Simulation summary

r2SCAN run on InNi4Ca (space group F-43m) finished: net magnetization = 0.086 T, electron spin polarisation at ε_F = -17 %
r2SCAN run on Ru2WTa3 (space group P4/mmm) finished: net magnetization = 0.037 T, electron spin polarisation at ε_F = 36 %